At the HSE06 on r2SCAN geometries level, an O atom (bonded to 1 Ga and 2 Zn; to 2 Ga and 2 Zn without the defect; 2.87 Å from the defect) at an O vacancy (charge +2; the missing O was bonded to 1 In, 1 Ga and 1 Zn; nearest metals Ga at 2.2 Å, In at 2.3 Å, Zn at 2.3 Å, Zn at 2.7 Å and Zn at 3.2 Å) in amorphous InGaZnO4 quenched at 3 K/ps (remark: such values missed their lab check; a learned potential made the glass) shows a C_Q(¹⁷O) of -4.17 MHz.